LiSr2RuO6 (I4/m), (100) surface, 5.4 Å film
functional: PBEsol
largest local spin magnetic moment μ_spin: 0.650 μ_B